First-principles data

crystal, symmetry, system, functional, remark, result
Ga2SeS, -, "neutral S-on-Ga antisite (next to 1 Ga, 2 S and 1 Se) in a sheet, 32-atom cell", DFT-PBEsol, -, cell spin magnetic moment 1 μ_B; maximum site-projected spin moment 0.362 μ_B
SrPdF6, R-3, "neutral H interstitial, 32-atom cell", N12, -, cell spin magnetic moment 1 μ_B; maximum site-projected spin moment 0.644 μ_B
Ba2Fe2OS2F2, I4/mmm, "neutral missing S atom (v_S), supercell size: 36 atoms", HISS, -, cell spin magnetic moment 30 μ_B; maximum site-projected spin moment 3.459 μ_B
CuAsO4, C2/c, "N-on-O substitution (N_O) (site 2 of 2), 3.12% N substitution", DFT (r2SCAN), -, cell spin magnetic moment 1 μ_B; maximum site-projected spin moment 0.721 μ_B
Si3C, R3, "B-on-C substitution (B_C) (site 3 of 3), site fraction 1/12", MS2, "doubtful: the moment doesn't fit the electron count, so bands are partly filled on this k-mesh", cell spin magnetic moment 0.500 μ_B; maximum site-projected spin moment 0.038 μ_B
molybdenite (molybdenum disulfide), P63/mmc, "Ce-on-Mo substitution (Ce_Mo), site fraction 1/8", DFT-PBEsol, -, cell spin magnetic moment 0.000 μ_B; maximum site-projected spin moment 0.000 μ_B
YIrZn4, F-43m, "neutral Ir vacancy, 24-atom cell", WC, doubtful, cell spin magnetic moment 0.002 μ_B; maximum site-projected spin moment 0.000 μ_B
PrC3O6H3, R3m, "P-on-O substitution (P_O) (3-fold site), site fraction 1/12", EV93, -, cell spin magnetic moment 3 μ_B; maximum site-projected spin moment 1.857 μ_B
InGa6P4As3, Cm, "neutral missing P atom (v_P) (site 2 of 4), supercell size: 42 atoms", DFT (r2SCAN), "doubtful: the moment doesn't fit the electron count, so bands are partly filled on this k-mesh", cell spin magnetic moment 0.875 μ_B; maximum site-projected spin moment 0.099 μ_B
silica (SiO2), P6322, "H-on-O substitution (H_O) (site 1 of 2), site fraction 1/24", DFT (r2SCAN), -, cell spin magnetic moment 1 μ_B; maximum site-projected spin moment 0.205 μ_B
cubic BaOsO3, -, "neutral missing Ba atom (v_Ba), supercell size: 35 atoms", hybrid DFT (HSE06), doubtful, cell spin magnetic moment 16 μ_B
y-yttrium disilicate, -, "Br-on-O substitution (Br_O) (site 3 of 5), site fraction 1/28", DFT-PBEsol, -, cell spin magnetic moment 1 μ_B; maximum site-projected spin moment 0.055 μ_B
Zn2BiVO6, P-1, "P-on-O substitution (P_O) (site 1 of 6), site fraction 1/24", DFT (r2SCAN), -, cell spin magnetic moment 1 μ_B; maximum site-projected spin moment 0.386 μ_B
rock-salt hafnium carbide, -, "Cr-on-Hf substitution (Cr_Hf), site fraction 1/16", DFT-PBEsol, doubtful, cell spin magnetic moment 2.143 μ_B
TiVO4, Pca21, "Cr substituting for V, 12.5% Cr", HISS, -, cell spin magnetic moment 9 μ_B; maximum site-projected spin moment 2.571 μ_B
VAl12, Im-3, "neutral missing Al atom (Va_Al), supercell size: 52 atoms", DFT-PBEsol, doubtful, cell spin magnetic moment 0.001 μ_B
Bi2S2Se, -, "As substituting for Se in a sheet, 1 in 7", DFT (LDA), -, cell spin magnetic moment 0.997 μ_B; maximum site-projected spin moment 0.359 μ_B
NaCaLuH6, P-6, "neutral missing H atom (v_H) (10-fold site), supercell size: 27 atoms", DFT (r2SCAN), -, cell spin magnetic moment 1 μ_B; maximum site-projected spin moment 0.059 μ_B
ThCo9Si2, I41/amd, "neutral missing Co atom (v_Co) (10-fold site), supercell size: 24 atoms", DFT (r2SCAN), doubtful, cell spin magnetic moment 22.52 μ_B
In3GaAl3P7, Cm, "neutral P vacancy (site 7 of 7), 42-atom cell", DD-r²SCANH, doubtful, cell spin magnetic moment 0.500 μ_B; maximum site-projected spin moment 0.040 μ_B
rhombohedral Mn5Al8, -, "Mg-on-Mn substitution (Mg_Mn) (next to 6 Al and 6 Mn), site fraction 1/10", HISS, doubtful, cell spin magnetic moment 31.05 μ_B
LaCuO3, P21/c, "neutral missing Cu atom (v_Cu), supercell size: 40 atoms", DFT-PBEsol, -, cell spin magnetic moment 3 μ_B; maximum site-projected spin moment 0.644 μ_B
ordered Na0.5Li0.5SnBr3, R3, "Bi-on-Sn substitution (Bi_Sn) (site 1 of 2), site fraction 1/6", DFT (r2SCAN), -, cell spin magnetic moment 1 μ_B; maximum site-projected spin moment 0.414 μ_B
fergusonite yttrium niobate, -, "Si-on-Nb substitution (Si_Nb), site fraction 1/4", AM05, -, cell spin magnetic moment 1 μ_B; maximum site-projected spin moment 0.157 μ_B